Calculated properties

According to PBEsol on rescaled r2SCAN geometries, S bound to the Si vacancy in zirconium disilicide (space group No. 63) (energetically preferred Si site, 8 Si and 4 Zr in the coordination shell of S) (remark: not checked against measurements; includes the vacancy's move to another kind of site) has a binding energy Eb between the vacancy and the S interstitial (zero-point vibrations omitted, positive if binding is favourable) of 3.85 eV and a vacancy trap binding energy for the sulfur interstitial (attraction positive, r2SCAN ZPVE included) of 3.85 eV.